Simulation summary

r²SCAN predicts that hexagonal La₂NiSi₃ (space group P6/mmm, No. 191) has an imaginary part of the dielectric constant due to interband transitions at 3 eV of 13 and an imaginary part of the dielectric constant due to interband transitions at 5 eV of 9.3.
r²SCAN predicts that orthorhombic Sr₃Cu₃Zn (space group Cmcm, No. 63) has an imaginary part of the dielectric constant due to interband transitions at 0.5 eV of 112, an imaginary part of the dielectric constant due to interband transitions at 0.75 eV of 65, an imaginary part of the dielectric constant due to interband transitions at 1 eV of 42, an imaginary part of the dielectric constant due to interband transitions at 1.25 eV of 28, an imaginary part of the dielectric constant due to interband transitions at 1.5 eV of 18 and an imaginary part of the dielectric constant due to interband transitions at 2 eV of 11.
r²SCAN predicts that Rh3Al5 (space group Cmmm) has an imaginary part of the dielectric constant due to interband transitions at 0.5 eV of 46, an imaginary part of the dielectric constant due to interband transitions at 0.75 eV of 37, an imaginary part of the dielectric constant due to interband transitions at 1 eV of 24, an imaginary part of the dielectric constant due to interband transitions at 1.25 eV of 13, an imaginary part of the dielectric constant due to interband transitions at 1.5 eV of 12 and an imaginary part of the dielectric constant due to interband transitions at 2 eV of 14.
r²SCAN predicts that orthorhombic NbCuGaAl (space group Pmmm, No. 47) has an imaginary part of the dielectric constant due to interband transitions at 0.5 eV of 16, an imaginary part of the dielectric constant due to interband transitions at 0.75 eV of 14, an imaginary part of the dielectric constant due to interband transitions at 1 eV of 10, an imaginary part of the dielectric constant due to interband transitions at 1.25 eV of 12, an imaginary part of the dielectric constant due to interband transitions at 1.5 eV of 13 and an imaginary part of the dielectric constant due to interband transitions at 2 eV of 16.
r²SCAN predicts that trigonal BaCePt₂As₂ (space group P-3m1, No. 164) has an imaginary part of the dielectric constant due to interband transitions at 0.5 eV of 21, an imaginary part of the dielectric constant due to interband transitions at 0.75 eV of 18, an imaginary part of the dielectric constant due to interband transitions at 1 eV of 20, an imaginary part of the dielectric constant due to interband transitions at 1.25 eV of 18, an imaginary part of the dielectric constant due to interband transitions at 1.5 eV of 18 and an imaginary part of the dielectric constant due to interband transitions at 2 eV of 11.
r²SCAN predicts that tetragonal MgMoRh₆ (space group P4/mmm, No. 123) has an imaginary part of the dielectric constant due to interband transitions at 3 eV of 23 and an imaginary part of the dielectric constant due to interband transitions at 5 eV of 6.0.
r²SCAN gives tetragonal La₂ScRh₄Si₃ (space group P-4m2, No. 115) an imaginary part of the dielectric constant due to interband transitions at 0.5 eV of 47, an imaginary part of the dielectric constant due to interband transitions at 0.75 eV of 38, an imaginary part of the dielectric constant due to interband transitions at 1 eV of 30, an imaginary part of the dielectric constant due to interband transitions at 1.25 eV of 25, an imaginary part of the dielectric constant due to interband transitions at 1.5 eV of 16 and an imaginary part of the dielectric constant due to interband transitions at 2 eV of 16.
r²SCAN gives trigonal Ni₂AuTe₃ (space group P-3m1, No. 164) an imaginary part of the dielectric constant due to interband transitions at 3 eV of 11 and an imaginary part of the dielectric constant due to interband transitions at 5 eV of 6.9.
r²SCAN gives CeMgRuRh (space group Pmmm) an imaginary part of the dielectric constant due to interband transitions at 0.5 eV of 17, an imaginary part of the dielectric constant due to interband transitions at 0.75 eV of 35, an imaginary part of the dielectric constant due to interband transitions at 1 eV of 38, an imaginary part of the dielectric constant due to interband transitions at 1.25 eV of 31, an imaginary part of the dielectric constant due to interband transitions at 1.5 eV of 25 and an imaginary part of the dielectric constant due to interband transitions at 2 eV of 25.
r²SCAN predicts that tetragonal LaTiIr₂Zn (space group I-4m2, No. 119) has an imaginary part of the dielectric constant due to interband transitions at 3 eV of 17 and an imaginary part of the dielectric constant due to interband transitions at 5 eV of 8.6.
r²SCAN predicts that tetragonal Ca₂Ni₄SnGe₃ (space group P-4m2, No. 115) has an imaginary part of the dielectric constant due to interband transitions at 3 eV of 7.6 and an imaginary part of the dielectric constant due to interband transitions at 5 eV of 7.1.
r²SCAN predicts that orthorhombic SrAg₅In₇ (space group Imm2, No. 44) has an imaginary part of the dielectric constant due to interband transitions at 3 eV of 10 and an imaginary part of the dielectric constant due to interband transitions at 5 eV of 2.7.
r²SCAN gives tetragonal Li₂TiTaIr₂Ga₂ (space group P-4m2, No. 115) an imaginary part of the dielectric constant due to interband transitions at 3 eV of 19 and an imaginary part of the dielectric constant due to interband transitions at 5 eV of 17.
r²SCAN predicts that orthorhombic Mn₅SiP₂ (space group Immm, No. 71) has an imaginary part of the dielectric constant due to interband transitions at 0.5 eV of 68, an imaginary part of the dielectric constant due to interband transitions at 0.75 eV of 46, an imaginary part of the dielectric constant due to interband transitions at 1 eV of 34, an imaginary part of the dielectric constant due to interband transitions at 1.25 eV of 27, an imaginary part of the dielectric constant due to interband transitions at 1.5 eV of 21 and an imaginary part of the dielectric constant due to interband transitions at 2 eV of 18.
r²SCAN gives monoclinic Cu₂Au₆Zn (space group C2/m, No. 12) an imaginary part of the dielectric constant due to interband transitions at 0.5 eV of 81, an imaginary part of the dielectric constant due to interband transitions at 0.75 eV of 61, an imaginary part of the dielectric constant due to interband transitions at 1 eV of 26, an imaginary part of the dielectric constant due to interband transitions at 1.25 eV of 11, an imaginary part of the dielectric constant due to interband transitions at 1.5 eV of 5.9 and an imaginary part of the dielectric constant due to interband transitions at 2 eV of 4.9.
r²SCAN predicts that monoclinic CaY₂Zr₃N₆ (space group C2/m, No. 12) has an imaginary part of the dielectric constant due to interband transitions at 3 eV of 2.9 and an imaginary part of the dielectric constant due to interband transitions at 5 eV of 3.3.
r²SCAN gives rhombohedral La₂YCu₉ (space group R-3m, No. 166) an imaginary part of the dielectric constant due to interband transitions at 0.5 eV of 134, an imaginary part of the dielectric constant due to interband transitions at 0.75 eV of 70, an imaginary part of the dielectric constant due to interband transitions at 1 eV of 51, an imaginary part of the dielectric constant due to interband transitions at 1.25 eV of 38, an imaginary part of the dielectric constant due to interband transitions at 1.5 eV of 28 and an imaginary part of the dielectric constant due to interband transitions at 2 eV of 16.
r²SCAN gives orthorhombic Hf₂Rh₅Sb (space group Pbam, No. 55) an imaginary part of the dielectric constant due to interband transitions at 0.5 eV of 37, an imaginary part of the dielectric constant due to interband transitions at 0.75 eV of 36, an imaginary part of the dielectric constant due to interband transitions at 1 eV of 31, an imaginary part of the dielectric constant due to interband transitions at 1.25 eV of 30, an imaginary part of the dielectric constant due to interband transitions at 1.5 eV of 30 and an imaginary part of the dielectric constant due to interband transitions at 2 eV of 28.
r²SCAN gives Mg8CuGa2 (space group C2/m) an imaginary part of the dielectric constant due to interband transitions at 3 eV of 8.3 and an imaginary part of the dielectric constant due to interband transitions at 5 eV of 1.8.
r²SCAN gives monoclinic La₈IrZn₂ (space group C2/m, No. 12) an imaginary part of the dielectric constant due to interband transitions at 0.5 eV of 75, an imaginary part of the dielectric constant due to interband transitions at 0.75 eV of 64, an imaginary part of the dielectric constant due to interband transitions at 1 eV of 51, an imaginary part of the dielectric constant due to interband transitions at 1.25 eV of 42, an imaginary part of the dielectric constant due to interband transitions at 1.5 eV of 36 and an imaginary part of the dielectric constant due to interband transitions at 2 eV of 23.
r²SCAN gives tetragonal SrNi₄SbAs₂ (space group P4/mmm, No. 123) an imaginary part of the dielectric constant due to interband transitions at 0.5 eV of 40, an imaginary part of the dielectric constant due to interband transitions at 0.75 eV of 38, an imaginary part of the dielectric constant due to interband transitions at 1 eV of 39, an imaginary part of the dielectric constant due to interband transitions at 1.25 eV of 19, an imaginary part of the dielectric constant due to interband transitions at 1.5 eV of 16 and an imaginary part of the dielectric constant due to interband transitions at 2 eV of 9.6.
r²SCAN predicts that rhombohedral Zr₆RhGa (space group R-3, No. 148) has an imaginary part of the dielectric constant due to interband transitions at 0.5 eV of 100, an imaginary part of the dielectric constant due to interband transitions at 0.75 eV of 64, an imaginary part of the dielectric constant due to interband transitions at 1 eV of 51, an imaginary part of the dielectric constant due to interband transitions at 1.25 eV of 45, an imaginary part of the dielectric constant due to interband transitions at 1.5 eV of 39 and an imaginary part of the dielectric constant due to interband transitions at 2 eV of 29.
r²SCAN gives orthorhombic Y₄Ni₃Ge (space group Pmm2, No. 25) an imaginary part of the dielectric constant due to interband transitions at 0.5 eV of 54, an imaginary part of the dielectric constant due to interband transitions at 0.75 eV of 42, an imaginary part of the dielectric constant due to interband transitions at 1 eV of 34, an imaginary part of the dielectric constant due to interband transitions at 1.25 eV of 28, an imaginary part of the dielectric constant due to interband transitions at 1.5 eV of 28 and an imaginary part of the dielectric constant due to interband transitions at 2 eV of 18.
r²SCAN gives Ba2AuGe (space group Cmcm) an imaginary part of the dielectric constant due to interband transitions at 0.5 eV of 8.1, an imaginary part of the dielectric constant due to interband transitions at 0.75 eV of 20, an imaginary part of the dielectric constant due to interband transitions at 1 eV of 19, an imaginary part of the dielectric constant due to interband transitions at 1.25 eV of 20, an imaginary part of the dielectric constant due to interband transitions at 1.5 eV of 12 and an imaginary part of the dielectric constant due to interband transitions at 2 eV of 8.3.
r²SCAN+rVV10 predicts that Sr2CaAl2Sb4 (space group C2/m) has an imaginary part of the dielectric constant due to interband transitions at 0.5 eV of 1.4, an imaginary part of the dielectric constant due to interband transitions at 0.75 eV of 1.2, an imaginary part of the dielectric constant due to interband transitions at 1 eV of 1.2, an imaginary part of the dielectric constant due to interband transitions at 1.25 eV of 2.3, an imaginary part of the dielectric constant due to interband transitions at 1.5 eV of 6.3 and an imaginary part of the dielectric constant due to interband transitions at 2 eV of 8.8.
r²SCAN predicts that cubic ScTiZn₂ (space group Fm-3m, No. 225) has an imaginary part of the dielectric constant due to interband transitions at 0.5 eV of 30, an imaginary part of the dielectric constant due to interband transitions at 0.75 eV of 21, an imaginary part of the dielectric constant due to interband transitions at 1 eV of 19, an imaginary part of the dielectric constant due to interband transitions at 1.25 eV of 22, an imaginary part of the dielectric constant due to interband transitions at 1.5 eV of 28 and an imaginary part of the dielectric constant due to interband transitions at 2 eV of 13.
r²SCAN gives Hf10AuSn7 (space group P-31m) an imaginary part of the dielectric constant due to interband transitions at 0.5 eV of 70, an imaginary part of the dielectric constant due to interband transitions at 0.75 eV of 37, an imaginary part of the dielectric constant due to interband transitions at 1 eV of 29, an imaginary part of the dielectric constant due to interband transitions at 1.25 eV of 24, an imaginary part of the dielectric constant due to interband transitions at 1.5 eV of 21 and an imaginary part of the dielectric constant due to interband transitions at 2 eV of 17.
r²SCAN predicts that cubic CrFeAl₂ (space group Fm-3m, No. 225) has an imaginary part of the dielectric constant due to interband transitions at 0.5 eV of 20, an imaginary part of the dielectric constant due to interband transitions at 0.75 eV of 20, an imaginary part of the dielectric constant due to interband transitions at 1 eV of 12, an imaginary part of the dielectric constant due to interband transitions at 1.25 eV of 6.3, an imaginary part of the dielectric constant due to interband transitions at 1.5 eV of 6.7 and an imaginary part of the dielectric constant due to interband transitions at 2 eV of 11.
r²SCAN predicts that orthorhombic CaAg₂ (space group Cmcm, No. 63) has an imaginary part of the dielectric constant due to interband transitions at 0.5 eV of 80, an imaginary part of the dielectric constant due to interband transitions at 0.75 eV of 61, an imaginary part of the dielectric constant due to interband transitions at 1 eV of 28, an imaginary part of the dielectric constant due to interband transitions at 1.25 eV of 16, an imaginary part of the dielectric constant due to interband transitions at 1.5 eV of 11 and an imaginary part of the dielectric constant due to interband transitions at 2 eV of 6.9.
r²SCAN predicts that Ca2Au6Ga (space group P-3m1) has an imaginary part of the dielectric constant due to interband transitions at 0.5 eV of 67, an imaginary part of the dielectric constant due to interband transitions at 0.75 eV of 54, an imaginary part of the dielectric constant due to interband transitions at 1 eV of 45, an imaginary part of the dielectric constant due to interband transitions at 1.25 eV of 32, an imaginary part of the dielectric constant due to interband transitions at 1.5 eV of 29 and an imaginary part of the dielectric constant due to interband transitions at 2 eV of 13.
r²SCAN gives Y8PdGa2 (space group C2/m) an imaginary part of the dielectric constant due to interband transitions at 3 eV of 11 and an imaginary part of the dielectric constant due to interband transitions at 5 eV of 5.3.
r²SCAN predicts that orthorhombic Mg₂Ag₈Al (space group Immm, No. 71) has an imaginary part of the dielectric constant due to interband transitions at 0.5 eV of 81, an imaginary part of the dielectric constant due to interband transitions at 0.75 eV of 107, an imaginary part of the dielectric constant due to interband transitions at 1 eV of 59, an imaginary part of the dielectric constant due to interband transitions at 1.25 eV of 28, an imaginary part of the dielectric constant due to interband transitions at 1.5 eV of 14 and an imaginary part of the dielectric constant due to interband transitions at 2 eV of 5.8.